{"formula": "orthorhombic TlGdMnSe3", "sg": "#63", "xc": "r2SCAN+rVV10", "maximum spin moment within an atomic sphere [μ_B]": 6.99, "ΔE (lowest non-altermagnetic order minus lowest altermagnetic order) [meV per magnetic atom]": -16}
{"formula": "tetragonal Hf4CoPt", "sg": "#97", "xc": "r2SCAN", "maximum spin moment within an atomic sphere [μ_B]": 0.93}